Calculated properties

Zr₃Te in I4̄, partner: sapphire(0001), face: (1 1 0) by a learned potential, on a structure that it relaxed and DFT didn't => work of adhesion to sapphire(0001) by a learned potential, on a structure that it relaxed and DFT didn't 1.39 J/m²